Relaxed structures from a DFT study of interstitial O near the interface of Hf0.5Zr0.5O2/SiO2 on Si(001)

They can include metastable forms and reference structures, such as a clean host or a free molecule. Learned potentials proposed many of the starting structures, and made any amorphous part.

A periodic cell (H4Hf17O131Si122Zr16, charge -1, net moment 1 μB), relaxed in r2SCAN:
290
Lattice="10.8885 0 0 0 10.8885 0 1.0861 -0.355 38.0228" pbc="T T T"
O 2.914 2.701 0.156
O 8.359 8.069 0.175
Si 9.498 9.226 0.227
Si 4.082 3.834 0.264
Si 2.072 7.04 0.357
Si 4.177 9.393 0.447
Si 1.692 1.668 0.459
Si 7.238 6.939 0.483
Si 7.255 1.44 0.57
Si 9.836 4.214 0.569
Si 0.296 8.138 1.524
Si 5.692 2.74 1.636
Si 2.911 0.034 1.675
Si 3.089 5.446 1.708
Si 5.697 8.175 1.748
Si 8.523 10.826 1.71
Si 0.221 2.771 1.865
Si 8.386 5.451 1.86
Si 4.318 1.386 3.026
Si 1.575 9.513 3.006
Si 9.802 1.314 3.13
Si 1.659 4.145 3.108
Si 7.015 4.05 3.106
Si 4.398 6.785 3.123
Si 9.846 6.848 3.055
Si 7.099 9.524 3.08
Si 5.695 0.015 4.391
Si 2.993 2.736 4.437
Si 8.404 2.69 4.438
Si 0.278 5.485 4.446
Si 2.964 8.171 4.391
Si 8.462 8.17 4.44
Si 0.285 -0.033 4.458
Si 5.723 5.432 4.496
Si 1.637 1.363 5.797
Si 7.04 1.353 5.794
Si 4.332 4.085 5.82
Si 9.787 4.082 5.775
Si 1.626 6.836 5.799
Si 7.107 6.802 5.815
Si 4.337 9.533 5.765
Si 9.795 9.527 5.818
Si 8.416 0.003 7.142
Si 0.257 2.721 7.146
Si 2.974 5.468 7.148
Si 5.711 8.174 7.14
Si 2.994 0.007 7.16
Si 5.699 2.723 7.155
Si 8.445 5.429 7.177
Si 0.262 8.164 7.17
Si 4.358 1.375 8.527
Si 9.763 1.365 8.505
Si 1.614 4.11 8.499
Si 7.055 4.071 8.521
Si 4.345 6.808 8.511
Si 9.793 6.806 8.54
Si 1.622 9.525 8.515
Si 7.074 9.537 8.511
Si 11.106 -0.024 9.847
Si 5.737 0.02 9.874
Si 8.395 2.703 9.882
Si 3.001 2.778 9.851
Si 5.699 5.441 9.877
Si 11.146 5.441 9.892
Si 2.998 8.178 9.875
Si 8.415 8.171 9.89
Si 1.607 1.379 11.096
Si 9.732 4.085 11.216
Si 1.628 6.818 11.232
Si 7.035 6.812 11.241
Si 4.396 9.54 11.212
Si 7.067 1.353 11.305
Si 4.363 4.102 11.289
Si 9.752 9.533 11.283
Si 3.01 0.084 12.427
Si 11.104 2.655 12.457
Si 3.008 5.515 12.621
Si 8.381 5.456 12.598
Si 5.721 8.186 12.641
Si 11.154 8.169 12.598
Si 8.372 -0.042 12.714
Si 5.721 2.727 12.679
Si 1.573 4.043 13.732
Si 1.706 9.607 13.773
Si 4.322 1.313 13.955
Si 9.82 1.325 13.953
Si 9.773 6.813 13.951
Si 7.05 4.121 14.058
Si 4.291 6.933 14.057
Si 7.04 9.481 14.168
Si 2.665 2.519 15.088
Si 10.98 5.183 15.095
Si 0.593 0.184 15.191
Si 8.763 2.965 15.225
Si 5.877 5.779 15.325
Si 3.317 8.783 15.254
Si 5.139 10.403 15.264
Si 8.276 7.849 15.47
O 1.605 1.393 15.619
O 9.888 4.08 15.696
O 7.098 6.764 15.785
H 0.889 5.816 16.167
O 3.089 3.326 16.429
O 8.213 2.194 16.556
O 11.242 10.261 16.596
H 5.422 -0.053 16.663
O 5.092 5.451 16.713
O 2.537 8.678 16.723
O 8.955 8.135 16.94
Si 1.327 9.383 17.58
O 6.507 3.633 17.835
Si 7.865 2.771 18.036
Si 2.606 3.394 17.977
O 10.049 5.942 17.958
O 1.082 3.998 18.064
Si 5.319 4.696 18.12
Si 9.814 7.532 18.194
O 11.263 8.254 18.236
O 9.24 3.514 18.519
O 2.681 1.918 18.602
O 3.844 4.232 18.641
Si 10.522 4.535 18.641
O 1.996 10.284 18.74
O 7.39 1.608 19.023
O 5.944 5.634 19.273
Si 2.082 0.788 19.583
O 9.014 7.778 19.603
O 0.569 1.289 19.918
O 6.617 10.16 19.997
O 10.767 4.82 20.199
Si 7.5 0.62 20.293
O 9.102 0.323 20.402
Si 6.379 5.289 20.801
O 2.943 0.636 20.929
Si 10.357 1.078 21.062
O 7.833 4.646 21.054
Si 9.22 8.074 21.196
O 5.29 4.244 21.432
Hf 5.983 8.9 21.36
O 6.366 6.774 21.469
O 10.418 9.029 21.491
O 7.082 1.26 21.7
O 3.26 5.827 21.654
Zr 9.736 4.533 21.814
O 10.007 2.475 21.875
O 4.123 8.312 21.857
O 7.886 8.671 22.015
O 9.363 6.68 22.068
O 2.876 3.203 22.185
Si 3.899 4.44 22.205
O 1.542 7.743 22.156
O 10.96 0.331 22.368
Si 3.016 7.25 22.37
O 5.341 10.387 22.609
Hf 3.2 1.121 22.85
O 11.313 4.834 23.142
Zr 0.679 9.29 23.121
Zr 7.599 6.729 23.324
O 2.565 10.037 23.329
Hf 6.545 0.93 23.603
O 4.913 2.057 23.631
O 1.585 1.859 23.732
O 6.458 5.118 23.78
O 3.83 4.699 23.851
O 8.859 4.927 23.908
Hf 10.421 1.599 23.978
O 8.393 2.03 24.025
O 3.338 7.276 24.045
O 5.871 7.712 24.012
Hf 1.87 3.864 24.19
Zr 4.416 9.28 24.169
Zr 10.431 6.069 24.741
O 11.474 7.881 24.677
O 10.62 -0.205 24.78
O 8.731 7.517 24.795
O 6.253 10.194 24.909
Zr 7.499 3.685 24.994
Hf 5.033 6.017 24.976
O 3.739 0.408 25.133
O 10.997 3.125 25.271
O 1.398 5.521 25.467
O 6.563 1.726 25.616
O 2.707 3.061 25.921
O 5.597 4.123 25.865
Zr 4.58 2.303 26.017
Hf 2.135 7.357 26.022
O 3.706 8.784 26.068
O 6.693 6.32 26.3
O 3.756 6.073 26.529
O 9.787 6.037 26.604
O 8.612 9.765 26.565
Zr 6.794 -0.243 26.816
Hf 8.292 7.607 26.814
Hf 10.5 10.476 26.828
O 1.457 0.812 26.901
O 7.998 3.781 26.894
O 1.246 9.144 26.903
Zr 3.008 10.485 26.953
O 9.926 1.507 27.085
Hf 0.915 2.748 27.177
O 4.768 0.732 27.447
O 6.503 8.786 27.624
Zr 6.477 4.896 27.859
O 4.958 3.348 28.132
O 1.846 6.885 28.067
O 9.927 7.954 28.096
O 7.332 1.109 28.244
O 10.405 3.953 28.175
Hf 8.867 2.559 28.443
O 2.273 3.749 28.372
Zr 3.262 5.51 28.522
O 7.996 6.18 28.506
Hf 9.94 5.884 28.793
O 5.173 6.31 28.876
O 2.765 9.689 28.933
O 10.585 10.367 28.916
Zr 11.679 8.557 29.041
Zr 5.648 1.802 29.295
O 0.892 1.878 29.397
O 7.241 3.48 29.411
Hf 5.746 8.256 29.436
O 5.431 10.424 29.768
O 3.713 1.469 29.936
O 11.082 6.964 30.166
O 9.238 1.896 30.303
Hf 2.326 2.931 30.28
O 2.943 5.049 30.438
O 7.323 8.054 30.452
O 9.531 4.795 30.573
Hf 3.606 10.338 30.578
Zr 10.843 0.52 30.662
O 4.369 8.402 30.923
O 11.759 9.382 30.966
O 5.731 2.599 31.286
Zr 7.904 3.283 31.518
O 0.946 3.706 31.629
O 1.939 0.871 31.689
Si 10.43 4.516 31.906
Si 7.667 8.367 31.999
O 6.99 5.017 32.058
O 3.375 3.328 32.217
Hf 11.128 7.851 32.189
O 9.801 0.104 32.339
O 2.346 7.184 32.318
O 9.144 7.863 32.275
O 7.401 9.93 32.26
Zr 2.366 5.147 32.531
O 7.628 1.643 32.636
Si 4.769 2.615 32.592
O 11.132 5.798 32.637
O 3.218 9.827 32.727
O 9.446 3.646 32.8
Si 8.302 0.225 32.931
O 6.487 7.606 32.9
O 4.265 1.109 32.976
Hf 4.035 7.908 32.993
Si 2.754 0.462 33.059
O 4.718 5.949 33.09
Si 6.366 5.939 33.184
O 5.407 3.322 33.923
O 11.204 8.653 34.011
O 1.965 0.723 34.416
O 8.134 -0.039 34.546
O 2.399 5.221 34.499
O 7.225 5.759 34.573
O 3.388 7.662 34.872
O 8.813 2.319 35.339
O 9.301 7.343 35.321
Si 5.124 2.781 35.444
O 11.585 2.78 35.383
Si 10.764 8.078 35.438
O 3.511 2.496 35.466
O 9.64 4.762 35.455
Si 2.467 6.478 35.511
Si 7.762 1.114 35.604
O 6.177 1.539 35.592
Si 2.023 1.835 35.602
Si 8.514 5.943 35.555
Si 10.05 3.236 35.814
O 11.855 6.972 35.892
O 5.48 3.79 36.689
O 10.79 9.204 36.655
O 2.006 1.074 37.043
O 2.995 5.926 36.953
O 8.025 0.53 37.094
O 7.881 5.944 37.071
H 5.89 9.613 37.253
O 10.063 3.06 37.436
H 11.868 4.784 37.91
O 4.166 7.914 38.007

A periodic cell (H4Hf17O131Si122Zr16, charge -1, net moment 1 μB), relaxed in r2SCAN:
290
Lattice="10.8885 0 0 0 10.8885 0 1.0861 -0.355 38.0228" pbc="T T T"
O 3.074 8.274 -0.002
O 2.908 2.706 0.166
O 8.355 8.073 0.184
Si 9.492 9.231 0.236
Si 4.077 3.838 0.273
Si 2.066 7.045 0.369
Si 1.686 1.672 0.468
Si 7.231 6.944 0.489
Si 4.172 9.398 0.457
Si 7.251 1.447 0.585
Si 9.831 4.219 0.582
Si 0.289 8.141 1.534
Si 5.684 2.744 1.648
Si 2.904 0.037 1.684
Si 3.082 5.448 1.718
Si 8.516 10.828 1.721
Si 5.691 8.176 1.757
Si 0.214 2.772 1.875
Si 8.378 5.455 1.868
Si 4.311 1.387 3.035
Si 1.569 9.515 3.014
Si 9.795 1.315 3.14
Si 1.652 4.145 3.117
Si 7.009 4.053 3.116
Si 4.392 6.787 3.132
Si 9.839 6.85 3.063
Si 7.092 9.525 3.09
Si 5.687 0.015 4.4
Si 2.985 2.736 4.446
Si 8.396 2.69 4.446
Si 2.957 8.171 4.399
Si 8.455 8.17 4.45
Si 0.279 -0.033 4.468
Si 5.716 5.433 4.506
Si 0.27 5.485 4.454
Si 1.63 1.362 5.806
Si 7.033 1.352 5.802
Si 4.325 4.084 5.828
Si 9.78 4.081 5.783
Si 1.618 6.835 5.806
Si 7.1 6.801 5.825
Si 4.33 9.531 5.773
Si 9.788 9.526 5.826
Si 8.408 0.001 7.149
Si 5.702 8.172 7.148
Si 2.986 0.005 7.169
Si 0.248 2.719 7.155
Si 5.691 2.721 7.163
Si 8.436 5.427 7.185
Si 2.966 5.466 7.156
Si 0.254 8.162 7.178
Si 4.35 1.371 8.534
Si 9.755 1.363 8.512
Si 1.606 4.107 8.506
Si 7.047 4.068 8.529
Si 4.337 6.805 8.52
Si 9.785 6.803 8.547
Si 1.614 9.521 8.523
Si 7.067 9.534 8.518
Si 5.729 0.015 9.882
Si 11.097 -0.028 9.854
Si 8.385 2.698 9.89
Si 2.993 2.774 9.856
Si 5.69 5.436 9.885
Si 11.137 5.436 9.898
Si 2.99 8.173 9.883
Si 8.406 8.166 9.896
Si 1.599 1.374 11.101
Si 9.722 4.081 11.222
Si 1.619 6.812 11.239
Si 7.027 6.807 11.247
Si 4.389 9.533 11.219
Si 7.058 1.347 11.313
Si 4.354 4.096 11.295
Si 9.742 9.527 11.289
Si 3.002 0.079 12.431
Si 11.094 2.649 12.461
Si 2.997 5.506 12.627
Si 8.373 5.451 12.605
Si 5.712 8.178 12.649
Si 11.143 8.162 12.603
Si 8.361 -0.05 12.72
Si 5.71 2.719 12.686
Si 1.561 4.035 13.738
Si 1.698 9.6 13.772
Si 4.311 1.305 13.963
Si 9.811 1.318 13.956
Si 9.763 6.807 13.96
Si 7.041 4.114 14.062
Si 4.282 6.919 14.063
Si 7.029 9.474 14.177
Si 2.651 2.509 15.094
Si 10.969 5.175 15.103
Si 0.583 0.174 15.19
Si 8.753 2.957 15.226
Si 5.868 5.765 15.335
Si 3.305 8.768 15.252
Si 5.125 10.392 15.271
Si 8.264 7.841 15.479
O 1.594 1.381 15.628
O 9.877 4.071 15.702
O 7.085 6.756 15.791
H 0.878 5.805 16.177
O 3.073 3.323 16.433
O 8.199 2.183 16.554
O 11.226 10.24 16.588
H 5.405 -0.066 16.671
O 5.091 5.431 16.727
O 2.516 8.647 16.715
O 8.937 8.121 16.953
Si 1.309 9.358 17.57
O 6.49 3.6 17.858
Si 7.856 2.745 18.039
Si 2.591 3.382 17.981
O 10.032 5.924 17.968
O 1.068 3.985 18.075
Si 5.309 4.672 18.134
Si 9.798 7.514 18.204
O 11.246 8.238 18.24
O 9.227 3.493 18.522
O 2.665 1.901 18.594
O 3.83 4.214 18.65
Si 10.506 4.517 18.651
O 1.989 10.262 18.721
O 7.398 1.565 19.013
O 5.932 5.606 19.293
Si 2.068 0.763 19.565
O 9 7.756 19.615
O 11.446 1.257 19.912
O 6.617 10.121 19.994
O 10.747 4.799 20.21
Si 7.499 0.582 20.286
O 9.099 0.284 20.415
Si 6.373 5.249 20.817
O 2.937 0.602 20.906
Si 10.356 1.045 21.067
O 7.824 4.6 21.061
Si 9.206 8.041 21.21
O 5.287 4.202 21.45
Hf 5.978 8.856 21.354
O 6.365 6.729 21.495
O 10.407 8.99 21.511
O 7.073 1.234 21.687
O 3.258 5.785 21.683
Zr 9.723 4.5 21.829
O 10.009 2.443 21.876
O 4.12 8.27 21.872
O 7.873 8.642 22.027
O 9.342 6.645 22.077
O 2.869 3.163 22.182
Si 3.895 4.395 22.222
O 1.534 7.693 22.179
O 10.97 0.301 22.369
Si 3.011 7.211 22.392
O 5.362 10.335 22.609
Hf 3.168 1.072 22.826
O 11.305 4.812 23.147
Zr 0.672 9.252 23.135
O 2.559 9.994 23.3
Zr 7.589 6.693 23.351
Hf 6.571 0.888 23.591
O 4.904 1.999 23.621
O 1.583 1.832 23.737
O 6.454 5.068 23.814
O 3.832 4.631 23.875
O 8.856 4.909 23.928
Hf 10.421 1.564 23.985
O 8.402 2.001 24.019
O 5.867 7.672 24.039
O 3.342 7.235 24.063
Hf 1.845 3.844 24.2
Zr 4.415 9.241 24.172
O 11.477 7.865 24.704
Zr 10.431 6.058 24.752
O 8.731 7.513 24.799
O 10.617 10.651 24.788
O 6.232 10.184 24.925
Zr 7.503 3.657 25.035
Hf 5.03 5.973 25.003
O 3.705 0.363 25.088
O 10.988 3.095 25.276
O 1.394 5.5 25.474
O 6.577 1.711 25.587
Zr 4.54 2.251 25.819
O 2.691 3.039 25.936
O 5.581 4.07 25.926
Hf 2.142 7.333 26.061
O 3.704 8.783 26.078
O 6.698 6.309 26.31
O 3.761 6.06 26.544
O 9.78 6.026 26.609
O 8.597 9.786 26.564
Zr 6.797 -0.222 26.828
Hf 8.294 7.616 26.817
Hf 10.501 10.453 26.845
O 1.441 0.796 26.895
O 7.992 3.784 26.925
O 1.264 9.14 26.915
Zr 3.004 10.491 26.96
O 9.91 1.485 27.104
Hf 0.904 2.736 27.198
O 4.705 0.876 27.398
O 6.506 8.805 27.615
Zr 6.492 4.944 27.916
O 1.867 6.867 28.086
O 9.955 7.972 28.058
O 7.272 1.165 28.241
O 10.391 3.946 28.178
O 4.882 3.635 28.398
O 2.226 3.758 28.387
Hf 8.864 2.554 28.459
Zr 3.332 5.463 28.55
O 8.019 6.22 28.529
Hf 9.959 5.888 28.79
O 5.192 6.393 28.889
O 2.766 9.714 28.938
O 10.591 10.358 28.928
Zr 11.704 8.55 29.044
Zr 5.6 1.921 29.28
O 0.881 1.872 29.403
O 7.261 3.503 29.43
Hf 5.751 8.316 29.444
O 5.405 10.459 29.714
O 3.703 1.503 29.949
O 11.066 6.981 30.169
O 9.229 1.885 30.319
Hf 2.304 2.95 30.288
O 2.911 5.075 30.453
O 7.336 8.104 30.45
O 9.546 4.799 30.575
Hf 3.608 10.367 30.584
Zr 10.843 0.512 30.672
O 4.385 8.449 30.947
O 0.888 9.387 30.971
O 5.744 2.591 31.301
Zr 7.91 3.283 31.534
O 1.931 0.884 31.696
O 0.943 3.708 31.658
Si 10.432 4.531 31.917
Si 7.668 8.386 32.005
O 6.983 5.017 32.062
O 3.385 3.349 32.211
Hf 11.128 7.867 32.197
O 2.349 7.2 32.326
O 9.145 7.879 32.284
O 7.393 9.944 32.285
O 9.802 0.097 32.351
Zr 2.369 5.161 32.544
Si 4.768 2.625 32.597
O 11.136 5.815 32.641
O 7.643 1.655 32.67
O 3.207 9.841 32.742
O 9.443 3.671 32.815
O 6.488 7.612 32.894
Si 8.307 0.231 32.952
O 4.255 1.121 32.979
Hf 4.034 7.926 33.003
Si 2.744 0.474 33.068
O 4.715 5.963 33.095
Si 6.364 5.948 33.184
O 5.403 3.329 33.932
O 11.203 8.664 34.021
O 1.954 0.739 34.424
O 2.398 5.233 34.512
O 8.144 -0.036 34.567
O 7.224 5.769 34.574
O 3.389 7.675 34.884
O 9.298 7.353 35.328
O 8.811 2.329 35.351
O 11.583 2.795 35.398
Si 10.761 8.089 35.446
O 3.509 2.502 35.476
Si 5.122 2.787 35.452
O 9.637 4.774 35.467
Si 2.467 6.491 35.522
Si 7.762 1.123 35.616
O 6.176 1.545 35.598
Si 2.019 1.847 35.612
Si 8.509 5.954 35.56
Si 10.046 3.248 35.826
O 11.854 6.985 35.903
O 5.477 3.793 36.699
O 10.784 9.213 36.666
O 2.991 5.933 36.964
O 8.021 0.542 37.108
O 2.001 1.081 37.051
O 7.872 5.955 37.075
H 5.885 9.617 37.263
O 10.058 3.068 37.447
H 11.867 4.787 37.926

A periodic cell (H4Hf17O131Si122Zr16), relaxed in r2SCAN:
290
Lattice="10.8885 0 0 0 10.8885 0 1.0861 -0.355 38.0228" pbc="T T T"
O 2.96 2.722 0.182
Si 4.111 3.881 0.242
O 8.365 8.137 0.206
Si 9.534 9.268 0.189
Si 2.101 7.065 0.325
Si 7.506 1.736 0.355
Si 4.199 9.403 0.384
Si 1.758 1.665 0.486
Si 7.232 7.016 0.506
Si 9.717 4.062 0.603
Si 0.344 8.188 1.484
Si 8.628 0.101 1.602
Si 5.817 2.856 1.566
Si 2.989 0.047 1.664
Si 3.142 5.507 1.686
Si 8.409 5.502 1.838
Si 5.714 8.257 1.754
Si 0.288 2.792 1.878
Si 4.438 1.428 2.951
Si 9.912 6.892 3.007
Si 1.625 9.548 2.987
Si 7.147 9.669 2.991
Si 7.059 4.125 3.126
Si 1.71 4.223 3.08
Si 4.435 6.846 3.119
Si 9.864 1.363 3.153
Si 8.513 8.264 4.346
Si 0.353 0.005 4.449
Si 5.76 0.085 4.377
Si 8.452 2.747 4.439
Si 3.077 2.789 4.359
Si 0.326 5.544 4.431
Si 3.002 8.218 4.387
Si 5.762 5.507 4.495
Si 1.717 1.421 5.75
Si 4.388 9.591 5.738
Si 7.09 1.412 5.793
Si 4.376 4.136 5.794
Si 9.84 4.143 5.76
Si 1.668 6.888 5.793
Si 7.164 6.897 5.765
Si 9.842 9.572 5.787
Si 8.467 0.048 7.122
Si 3.048 0.063 7.136
Si 0.322 2.772 7.111
Si 5.74 2.78 7.141
Si 3.017 5.513 7.132
Si 8.49 5.507 7.14
Si 5.759 8.235 7.116
Si 0.299 8.214 7.156
Si 4.402 1.427 8.513
Si 9.822 1.414 8.474
Si 7.099 4.14 8.492
Si 1.66 4.157 8.485
Si 4.393 6.859 8.486
Si 9.834 6.859 8.528
Si 1.666 9.58 8.49
Si 7.12 9.589 8.496
Si 11.15 0.024 9.831
Si 3.041 2.824 9.838
Si 8.442 2.757 9.847
Si 5.779 0.068 9.858
Si 0.296 5.485 9.874
Si 5.739 5.492 9.861
Si 3.039 8.225 9.85
Si 8.452 8.218 9.877
Si 1.646 1.425 11.084
Si 9.771 4.13 11.199
Si 1.668 6.862 11.21
Si 7.074 6.859 11.23
Si 4.436 9.584 11.194
Si 7.111 1.404 11.278
Si 4.402 4.149 11.274
Si 9.791 9.579 11.267
Si 3.047 0.124 12.411
Si 11.137 2.697 12.445
Si 8.417 5.497 12.586
Si 3.04 5.555 12.606
Si 5.754 8.226 12.63
Si 11.188 8.206 12.58
Si 8.405 0.002 12.694
Si 5.758 2.768 12.661
Si 1.605 4.084 13.722
Si 1.742 9.642 13.75
Si 4.357 1.353 13.941
Si 9.851 1.364 13.938
Si 9.807 6.851 13.942
Si 7.084 4.158 14.044
Si 4.322 6.969 14.046
Si 7.072 9.523 14.155
Si 2.692 2.551 15.078
Si 11.008 5.217 15.092
Si 0.619 0.21 15.169
Si 8.788 2.996 15.218
Si 3.344 8.817 15.241
Si 5.903 5.808 15.317
Si 5.168 10.441 15.252
Si 8.303 7.885 15.463
O 1.636 1.415 15.593
O 9.915 4.112 15.682
O 7.121 6.802 15.761
H 0.915 5.847 16.166
O 3.097 3.348 16.427
O 8.229 2.217 16.539
H 5.455 -0.012 16.649
O 11.261 10.28 16.567
O 5.125 5.468 16.704
O 2.55 8.698 16.699
O 8.971 8.158 16.936
Si 1.339 9.402 17.56
O 6.5 3.619 17.826
Si 7.871 2.775 18.027
Si 2.609 3.416 17.976
O 10.063 5.961 17.954
O 1.085 4.018 18.059
Si 5.33 4.701 18.111
Si 9.828 7.55 18.194
O 11.274 8.279 18.223
O 9.237 3.534 18.505
O 2.679 1.944 18.608
O 3.848 4.257 18.629
Si 10.523 4.55 18.639
O 2.013 10.306 18.713
O 7.413 1.603 19.012
O 5.96 5.626 19.272
Si 2.082 0.8 19.575
O 9.024 7.784 19.602
O 11.451 1.28 19.911
O 6.612 10.158 19.99
O 10.758 4.819 20.201
Si 7.498 0.617 20.289
O 9.097 0.309 20.413
Si 6.37 5.273 20.805
O 2.94 0.633 20.922
Si 10.358 1.065 21.061
O 7.822 4.63 21.068
Si 9.208 8.062 21.202
Hf 5.975 8.889 21.346
O 5.276 4.23 21.43
O 6.35 6.756 21.479
O 10.401 9.018 21.513
O 7.068 1.256 21.695
O 3.248 5.812 21.66
Zr 9.728 4.521 21.817
O 10.002 2.46 21.878
O 4.122 8.296 21.887
O 7.868 8.656 22.013
O 9.345 6.666 22.071
O 2.86 3.188 22.186
Si 3.886 4.424 22.207
O 1.536 7.733 22.159
O 10.971 0.321 22.365
Si 3.006 7.232 22.381
O 5.346 10.361 22.609
Hf 3.18 1.106 22.846
Zr 0.672 9.273 23.129
O 11.301 4.822 23.151
Zr 7.581 6.704 23.329
O 2.56 10.024 23.332
Hf 6.534 0.914 23.599
O 4.893 2.028 23.638
O 1.574 1.848 23.743
O 6.447 5.091 23.798
O 3.818 4.676 23.855
O 8.846 4.905 23.916
Hf 10.408 1.584 23.97
O 8.379 2.013 24.03
O 5.859 7.68 24.04
O 3.322 7.25 24.057
Hf 1.859 3.85 24.196
Zr 4.41 9.254 24.168
O 11.458 7.859 24.684
O 10.602 -0.218 24.784
Zr 10.412 6.046 24.753
O 8.709 7.487 24.811
O 6.236 10.175 24.913
Zr 7.489 3.662 25.014
Hf 5.018 5.988 24.99
O 3.718 0.389 25.152
O 10.973 3.105 25.276
O 1.377 5.498 25.482
O 6.547 1.702 25.622
O 2.687 3.043 25.931
O 5.58 4.093 25.882
Zr 4.558 2.274 26.014
Hf 2.12 7.335 26.027
O 3.687 8.764 26.071
O 6.671 6.289 26.328
O 3.737 6.045 26.541
O 9.761 6.002 26.62
O 8.597 9.734 26.578
Hf 8.271 7.574 26.828
Hf 10.483 10.458 26.829
Zr 6.782 10.62 26.818
O 1.436 0.79 26.924
O 7.971 3.744 26.925
O 1.224 9.119 26.913
Zr 2.993 10.462 26.959
O 9.902 1.483 27.103
Hf 0.882 2.724 27.17
O 4.745 0.717 27.462
O 6.483 8.766 27.643
Zr 6.452 4.867 27.88
O 1.826 6.855 28.075
O 9.903 7.912 28.116
O 4.923 3.338 28.166
O 10.378 3.917 28.197
O 7.303 1.079 28.261
O 2.235 3.708 28.387
Hf 8.839 2.525 28.468
Zr 3.237 5.469 28.522
O 7.972 6.142 28.53
Hf 9.913 5.846 28.807
O 5.135 6.288 28.895
O 2.749 9.65 28.943
O 10.557 10.331 28.926
Zr 11.658 8.522 29.039
Zr 5.614 1.771 29.301
O 0.845 1.838 29.435
O 7.211 3.44 29.444
Hf 5.704 8.232 29.445
O 5.387 10.395 29.788
O 3.676 1.438 29.966
O 11.063 6.925 30.18
O 9.193 1.85 30.342
Hf 2.285 2.896 30.289
O 2.895 5.02 30.448
O 7.273 7.992 30.469
O 9.503 4.747 30.602
Hf 3.562 10.305 30.597
Zr 10.804 0.475 30.674
O 4.348 8.381 30.966
O 11.748 9.346 30.97
O 5.715 2.53 31.317
Zr 7.878 3.234 31.545
O 1.896 0.832 31.72
O 0.916 3.664 31.666
Si 10.399 4.479 31.937
Si 7.637 8.318 32.005
O 6.959 4.962 32.096
O 3.351 3.298 32.217
Hf 11.104 7.808 32.172
O 2.325 7.145 32.334
O 9.122 7.836 32.277
O 7.361 9.885 32.251
O 9.769 0.049 32.376
Zr 2.337 5.11 32.53
Si 4.731 2.569 32.6
O 7.607 1.602 32.699
O 11.106 5.763 32.66
O 3.171 9.793 32.779
Si 8.263 0.166 32.938
O 9.414 3.631 32.855
O 6.487 7.557 32.944
O 4.209 1.082 33.034
Hf 4.007 7.874 33.009
Si 2.701 0.428 33.09
O 4.7 5.916 33.132
Si 6.346 5.895 33.216
O 5.357 3.278 33.941
O 11.192 8.587 34.01
O 1.892 0.727 34.442
O 2.359 5.159 34.517
O 8.043 -0.125 34.561
O 7.217 5.679 34.61
O 3.356 7.613 34.896
O 8.673 2.269 35.31
O 9.312 7.238 35.338
Si 5.048 2.754 35.45
Si 10.76 8.014 35.429
O 3.426 2.507 35.517
Si 2.444 6.42 35.517
Si 7.632 1.043 35.573
O 6.055 1.464 35.619
O 11.446 2.651 35.619
Si 8.458 5.897 35.63
Si 1.975 1.777 35.669
O 9.539 4.643 35.759
Si 9.898 3.087 35.907
O 11.838 6.918 35.931
O 10.783 9.187 36.608
O 5.472 3.785 36.655
O 2.973 5.878 36.973
O 8.005 0.585 37.099
O 2.045 1 37.1
O 7.789 6.03 37.123
H 5.924 9.627 37.202
O 9.734 2.651 37.643
H 11.538 4.426 37.559
O 4.197 7.923 37.933
